First-principles data

According to DFT-r2SCAN, Hf4GaSnN2 (P-6m2) has a DOS(EF) (with SOC) of 0.36 per eV per atom. According to DFT-r2SCAN, RaCo2N2 (I4/mcm) has an ωp of 1.91 eV, a vF,rms of 3.32 ×10⁵ m/s, a bulk resistivity × electron mean free path of 50.2 ×10⁻¹⁶ Ω m², a minimum plasma frequency of 0.71 eV, a maximum plasma frequency of 2.28 eV and a figure of merit ρλ along the optimal transport axis of 37.2 ×10⁻¹⁶ Ω m². According to DFT-r2SCAN, Ba2NiZn4 (I4/mmm) has a CIELAB lightness of 70, an a* (CIELAB colour) of 3, a CIELAB b* of -7 and a C* value in CIELAB color space of 8. According to r2SCAN+rVV10, Ba6Bi2ON (Fm-3m) has an electric field gradient (EFG) Vzz at barium nuclei of -23.4 ×10²¹ V/m², a (Vxx − Vyy)/Vzz at the Ba site of 0.00, an abs(CQ) for Ba of 134 MHz, a highest-frequency Ba NQR line of 66.9 MHz, an electric field gradient (EFG) Vzz at bismuth nuclei of 0.00 ×10²¹ V/m² and an electric field gradient (EFG) Vzz at oxygen nuclei of 0.00 ×10²¹ V/m². According to DFT-r2SCAN, Ti6Rh5Ga (Immm) has a maximum ρλ over the transport axes of 19.3 ×10⁻¹⁶ Ω m². At the DFT-r2SCAN level, Sc3Cu2Ge4 (C2/m) shows a shear modulus of 56.4 GPa, a Young's modulus E of 143 GPa, a Poisson's ratio (μ) of 0.27, a calculated density of 5.99 g cm⁻³, a B of 103 GPa and an elastic anisotropy index Aᵁ of 0.84. At the DFT-r2SCAN level, BaCd2F7 (I4/mmm) shows a Ba 5p orbital occupancy per atom of 5.9, a centre of gravity of the occupied Ba 5p states with respect to the Fermi energy of -8.26 eV, a Cd 4d orbital occupancy per atom of 9.9, a centre of gravity of the occupied Cd 4d states with respect to the Fermi energy of -4.78 eV, a F 2p orbital occupancy per atom of 5.7 and a centre of gravity of the occupied F 2p states with respect to the Fermi energy of -1.48 eV. At the r2SCAN+rVV10 level, Lu6CoBr10 (P-1) shows an electric field gradient (EFG) Vzz at cobalt nuclei of 10.7 ×10²¹ V/m², a (Vxx − Vyy)/Vzz at the Co site of 0.11, an abs(CQ) for Co of 109 MHz and a highest-frequency Co NQR line of 23.3 MHz. According to DFT-HSE06, Sr2Pt4Sb3As (P-4m2) has a calculated SOC-corrected band gap of 0.00 eV. At the r2SCAN+rVV10 level, K2PbHfTe4 (P2/m) shows an electron band mass of 0.50 mₑ. At the DFT-r2SCAN level, ZrIrCu (Cmcm) shows a ⟨V_Bader⟩(Zr) of 13.2 Å^3, a ⟨V_Bader⟩(Ir) of 22.6 Å^3 and a ⟨V_Bader⟩(Cu) of 13.2 Å^3. At the r2SCAN+U level, ZnNiAlO4 (C2/c) shows an antiferromagnetic-to-paramagnetic transition temperature of 46 K, a magnetic ordering temperature in the mean-field approximation of 57 K, a θCW of 44 K, a magnon bandwidth of 52 meV, a maximum spin-wave velocity of 6.2 km s⁻¹ and a minimum magnon velocity v_min of 4.1 km s⁻¹. According to r2SCAN+rVV10, NaLi2IBr2 (Cmc2_1) has a closest Li–Br contact distance of 2.49 Å, a closest Li–I contact distance of 2.80 Å and a closest Na–Br contact distance of 2.84 Å. At the DFT-r2SCAN level, Ti2NbPt (P42/mmc) shows a density of electronic states at εF of 0.65 per eV per atom. At the DFT-r2SCAN level, DyHg3 (P63/mmc) shows a density of electronic states at εF of 0.45 per eV per atom. According to r2SCAN+rVV10, Cs5AgAs2 (R-3m) has an E_form of -0.49 eV/atom.